## the second transition state in the aqueous cleavage of the Si-N bond of Si(NH2)2(OH)-NHSiH3 (a cluster model of silicon nitride) by HF, 3 further explicit waters, etchant at 1 mol/L, associative path; at this point: H transfer
B3LYP-D4/C-PCM results
Si-N bond distance (bond to the leaving group): 1.735 Å
imaginary frequency magnitude: 78 1/cm

## monoclinic HfO2(010) sandwiched between TiN(001) electrodes, O atom (bonded to 2 Hf at 1.99 to 2.01 Å and 1 Ti at 2.36 Å; 2.0 Å from the defect's centre; 2.3 Å into the monoclinic HfO2(010) from the electrode's outer plane) at an O vacancy (4.2 Å into the monoclinic HfO2(010) from the electrode's outer plane) in a stack
LAK ΔSCF on r2SCAN geometries results
remark: atoms' shifts narrowly missed their lab check; one small model of the interface; the stack has a lower, rebuilt form; atoms move off their sites; the oxide's binding energies are probably too high
BE(O 1s) from the Fermi level after calibration against a single measured line: 531.08 eV

## Sc + Tl system (two neutral atoms in free space), lowest electronic state identified
scalar-relativistic r2SCAN results
HOMO level at 2.2 Å separation: -3.82 eV
HOMO level at 2.4 Å separation: -3.86 eV
HOMO level at 2.6 Å separation: -3.88 eV

## orthorhombic BiSnK2 (space group Pbcm, No. 57), r2SCAN-optimized geometry with lattice parameters c < a < b
LAK results
remark: without dispersion, so weakly bound layers or chains may lie too far apart
ballistic-limit conductance per cross-sectional area, current crossing the (111) plane: 0.121 ×10¹⁵ S/m²

## a-InGaZnO4 model prepared by cooling at 3 K/ps, O atom (bonded to 1 In and 2 Ga; 3.28 Å from the defect) at an O vacancy holding two H (charge +2; as one H on metal and a hydroxyl; the missing O was bonded to 2 In and 1 Ga; nearest metals Ga at 1.9 Å, In at 2.0 Å, In at 2.3 Å, Ga at 3.3 Å and Zn at 3.6 Å)
HSE06 on r2SCAN geometries results
remark: such values missed their lab check; a learned potential made the glass
¹⁷O quadrupole coupling C_Q (eQV_zz/h): 6.24 MHz

## gas-phase reaction Ga(OEt) → Ga + OEt
ωB97M(2)//PBE0-D3(BJ) results
remark: not checked against measurements
bond dissociation energy at 298 K (as an enthalpy): 401.4 kJ mol⁻¹

## Rh(CH2CHCHCH2)* dissociation to Rh(CH2CHCHCH)* + H* at the (111) surface of rhodium
r2SCAN+rVV10//rev-vdW-DF2 results
remark: the same calculation in rev-vdW-DF2 missed its lab check; the slab's lower magnetic state isn't used
intrinsic activation energy of the surface step, from the adsorbed reactant: 0.39 eV

## the gas-phase dissociative ionization e⁻ + GeH2Me2 → GeH2Me + CH3⁺ + 2 e⁻
ωB97M-V//ωB97X-D3(BJ) results
remark: not checked against measurements
0 K thermochemical threshold energy: 13.09 eV

## dissociative (e,2e) reaction of gas-phase SiHFI2 leading to neutral SiHFI and the I⁺ ion
r2SCAN-D4//ωB97X-D3(BJ) results
remark: not checked against measurements
0 K thermochemical threshold energy: 13.45 eV

## electron-induced heterolysis NbO(OH)2 → NbO(OH)⁺ + OH⁻ in the gas phase
B2GP-PLYP-D3(BJ)//ωB97X-D3(BJ) results
remark: not checked against measurements
0 K thermochemical threshold energy: 10.85 eV

## 4H-SiC (space group P63mc), Mg on Si's site, 4H polytype, charge 0, spin 1, on the quasi-cubic site of Si, about Cs symmetry, nucleus: C with 3 Si at 1.85 to 1.86 Å and 1 Mg at 2.15 Å, with the most spin
DD-PBE0 on HSE06 geometries results
¹³C Fermi contact term a: 17.3 MHz
dipolar part of the ¹³C hyperfine interaction, (A∥ − A_iso)/2: 21.7 MHz
N↑ − N↓ in the atom's Voronoi cell: 0.460 electrons

## methyl-terminated OSG (SiCOH) with Me/Si ≈ 0.33 (Si30C10O55H30 cell), one H2O molecule, energetically preferred site in one glass model, centered 2.31 Å from the nearest atom of the unperturbed network, closest approach H–O at 1.99 Å
rev-vdW-DF2 on r2SCAN+rVV10 geometries results
remark: not checked against measurements; the glass is a bond-switching model
insertion energy (from the gas phase, negative when bound): -0.42 eV